* the reaction Al(CH3)3* + ZrCl4* → Al(CH3)3Cl* + ZrCl3* on Al-terminated D023-ZrAl3(110): rev-vdW-DF2 breaking Zr-Cl bond distance at the TS 4.41 Å, aluminum-chlorine distance in the activated complex (bond being formed) 2.51 Å, absolute value of the transition-state imaginary frequency, frozen slab 26 cm-1, total net Bader charge of the adsorbed species in the TS geometry -1.43 e, ZPE(TS) − ZPE(reactant state) 0.00 eV